DFT results

## ScHfSb (space group P4/nmm)
r²SCAN+rVV10, from the optical spectrum results
free-carrier plasma frequency ωp: 3.44 eV